Calculated properties

AlN, zinc–vacancy defect pair (Zn_Al–V_N), charge +1, spin 1/2, about Cs symmetry, nucleus: Al with 4 N at 1.84 to 1.90 Å, 3.14 Å from the atom with the most spin
functional: HSE06
²⁷Al quadrupolar coupling constant: -3.80 MHz
EFG asymmetry parameter η: 0.37
integrated spin magnetization in the atom's Voronoi volume: 0.003 electrons
l = 0 projected spin population in the atom's PAW sphere: 0.001 electrons
atomic p spin population ρ_p (PAW sphere): -0.001 electrons